compound	symmetry	functional	result
Na2HPO4	Pmn21	DFT (PBEsol)	minimum principal converse piezoelectric coefficient d with the field along the polar axis -3.6 pC/N; maximum thickness-shear electromechanical coupling coefficient k² 5.4 %; largest transverse piezoelectric stress coefficient e31,f of a film clamped in plane 0.35 C/m²; maximum piezoelectric energy-harvesting FOM (e31,f)²/(ε_0ε_r) 2.9 GPa
SrCaPd	Pnma	DFT (r2SCAN)	heat of formation -0.5 eV/atom
HfTaH4	P4/mmm	DFT (PBEsol)	relative temperature coefficient of the electron-phonon resistivity, d(ln ρ)/dT, at room temperature 0.36 % per K
WN2H	#160	DFT (r2SCAN)	heat of formation -0.3 eV/atom
TiMo	Imma	DFT (PBE)	ρ_calc 7.42 g cm⁻³; decomposition energy ΔE_d (compound minus competing phases) -29 meV/atom; cohesive energy E_c 5.92 eV/atom; DOS at E_F 1.22 per eV per atom
NaPd3H2	#123	DFT (r2SCAN)	heat of formation -0.1 eV/atom
AcBO3	#186	DFT (r2SCAN)	heat of formation -3.3 eV/atom
ZnSe6	#5	r2SCAN+rVV10	hot-electron cooling rate via polar phonon emission 0.246 eV/ps; hot-electron polar optical phonon emission time 43.8 fs; hot-electron effective mass 0.398 m_0; hot-hole energy loss rate via polar optical phonon emission 0.381 eV/ps; hot-hole polar optical phonon emission time 28.7 fs; effective mass of hot holes 0.732 m_0
LaNi5Sb3	#63	DFT (r2SCAN)	ρ_calc 8.39 g cm⁻³; decomposition energy ΔE_d (compound minus competing phases) 45 meV/atom; cohesive energy E_c 4.29 eV/atom; DOS at E_F 0.64 per eV per atom
BaCd2Bi2	P-3m1	r2SCAN, intrinsic part, bands filled at 300 K	spin-Hall conductivity (SHC) at the r²SCAN level 184 ħ/e S/cm; SHC for spin along the spin-current direction (r2SCAN) 113 ħ/e S/cm
Th2GeAs	#166	DFT (r2SCAN)	ρ_calc 9.13 g cm⁻³; decomposition energy ΔE_d (compound minus competing phases) 0 meV/atom; cohesive energy E_c 5.94 eV/atom; DOS at E_F 0.44 per eV per atom
ordered Ba0.5Sr0.5AuSb	#187	anisotropic Eliashberg theory in PBEsol, with spin-orbit coupling	anisotropic Eliashberg T_c with SOC 0.0 K